{"compound": "Al4PAs2Sb", "space_group": "R3m", "method": "DFT (PBEsol)", "softest optical mode frequency at q = 0 (negative if unstable) [cm⁻¹]": 46.80}
{"compound": "monoclinic Na2TlInBr4", "space_group": "P2/m", "system": "-3% strain applied along the [100] axis", "method": "DFT (r2SCAN)", "softest optical mode frequency at q = 0 (negative if unstable) [cm⁻¹]": 23.89}
{"compound": "cubic HfV4W", "space_group": "F-43m", "method": "DFT (r2SCAN)", "softest optical mode frequency at q = 0 (negative if unstable) [cm⁻¹]": 145.7}
{"compound": "orthorhombic YAgTe2", "space_group": "P212121", "method": "DFT (PBEsol)", "softest optical mode frequency at q = 0 (negative if unstable) [cm⁻¹]": 31.57}
{"compound": "trigonal ZrSnS3Te", "space_group": "P3m1", "method": "r²SCAN+rVV10", "softest optical mode frequency at q = 0 (negative if unstable) [cm⁻¹]": 22.55}
{"compound": "tetragonal ZrVSb", "space_group": "I4/mmm", "method": "DFT (PBEsol)", "softest optical mode frequency at q = 0 (negative if unstable) [cm⁻¹]": 94.08}
{"compound": "rhombohedral ZnCd4S2Se3", "space_group": "R3m", "system": "(0001) biaxial strain, ε = +1%", "method": "Stillinger-Weber (force field)", "softest optical mode frequency at q = 0 (negative if unstable) [cm⁻¹]": 43.71}
{"compound": "rhombohedral ScIn3GaN5", "space_group": "R3m", "system": "(0001) biaxial strain, ε = -2.25%", "method": "hybrid DFT (HSE06)", "softest optical mode frequency at q = 0 (negative if unstable) [cm⁻¹]": 50.20}